DFT results

MgYInCu (F-43m) by LAK => density of states within about 0.2 eV of the Fermi energy 0.323 states/eV per atom, Fermi-surface average of vF 8.212 10⁵ m/s
ZrTiGe2Si2 (C2/m) by SOGGA => density of states within about 0.2 eV of the Fermi energy 0.579 states/eV per atom
TiHf2Ga (P4/mmm) by r²SCAN => density of states within about 0.2 eV of the Fermi energy 0.836 states/eV per atom, free-carrier plasma energy averaged over all directions 3.696 eV, bare in-plane plasma frequency ωp,ab 3.698 eV, intraband plasma energy for polarisation parallel to the c axis 3.692 eV, directionally averaged resistivity–mean free path product 13.01 10⁻¹⁶ Ω m², product of resistivity and electron mean free path in the ab plane 13.05 10⁻¹⁶ Ω m²
TaTiW (Imma), using the ZrTiW cell parameters by SCAN => density of states within about 0.2 eV of the Fermi energy 0.965 states/eV per atom
Ir2CuZn3 (Cmmm), using the Ir2AuZn3 cell parameters by SCAN => density of states within about 0.2 eV of the Fermi energy 0.220 states/eV per atom
ZrVSb (I4/mmm) by MS1 => density of states within about 0.2 eV of the Fermi energy 0.584 states/eV per atom
MgRh5 (R32), +2.4% biaxial strain in the (0001) plane, other dimensions held by HSE12s => density of states within about 0.2 eV of the Fermi energy 0.934 states/eV per atom, elastic strain energy 22.54 meV atom⁻¹, average in-plane stress (tensile positive) 10.46 GPa
CoNi3Cu2Sn2 (Fmmm) by HSE => density of states within about 0.2 eV of the Fermi energy 0.259 states/eV per atom
Y4Ga2O (I4/mmm) by DFT-LDA (remark: doubtful: the average over energy may be far from the value at the Fermi level itself, and can even change the other way) => density of states within about 0.2 eV of the Fermi energy 0.540 states/eV per atom
ZrIrCoAl (F-43m), biaxially strained by +2.4% in the (001) plane, cell otherwise fixed by WC => density of states within about 0.2 eV of the Fermi energy 0.340 states/eV per atom, Fermi-surface average of vF 3.908 10⁵ m/s, spin polarisation in the vicinity of the Fermi level 85.08 %, highest spin magnetic moment among all atomic sites 1.015 Bohr magnetons
IrCu7 (P4/mmm) by r²SCAN => density of states within about 0.2 eV of the Fermi energy 0.431 states/eV per atom
manganese disulphide (R-3m), (0001) plane strained biaxially by +3.6% by N12 => density of states within about 0.2 eV of the Fermi energy 0.326 states/eV per atom, Fermi-surface average of vF 1.748 10⁵ m/s, spin polarisation in the vicinity of the Fermi level -64.25 %, highest spin magnetic moment among all atomic sites 2.880 Bohr magnetons [lab value: unstrained MnS2 (pyrite, Pa-3): ordered moment = 5 μB (for Mn)]